Computed values

r²SCAN predicts that PdTi3Te6 [R-3] has a nearest-neighbour Ti–Te distance of 2.77 Å and a nearest-neighbour Pd–Te distance of 2.80 Å.